First-principles data

crystal; symmetry; system; theory; remark; result
GaAlSbAs; R3m, No. 160; mobile holes (h⁺); r2SCAN + spin-orbit coupling; The undoped crystal's own electrons and holes change the coefficient by 10 μV/K or more up to 10¹⁹ per cm³ at 300 K, up to 10¹⁹ at 600 K and up to 10²⁰ at 900 K, and the second set's often at heavier doping and lower temperature too. Those values, of which some even have their sign reversed, hang on the gap, and on giving electrons and holes the same relaxation time. r2SCAN usually makes a gap too narrow. HSE06 gives these bands a gap of 0.04 eV; "Seebeck coefficient S at T = 600 K and doping concentration 1e+18 cm⁻³ -28 μV K⁻¹; Seebeck coefficient S at T = 600 K and doping concentration 1e+19 cm⁻³ 37 μV K⁻¹; Seebeck coefficient S at T = 600 K and doping concentration 1e+20 cm⁻³ 126 μV K⁻¹; Seebeck coefficient S at T = 600 K and doping concentration 1e+21 cm⁻³ 55 μV K⁻¹"
Ca4Mn2O7; Cmce, No. 64; -; r2SCAN+U and HSE06; -; "electronic part of the relative permittivity (εel) 4.06; phonon contribution to the static permittivity 11.9; refraction index 2.02; birefringence Δn 0.058; optical reflectivity at photon energies below Eg 0.113; electronic polarizability 19.5 Å³ per formula unit"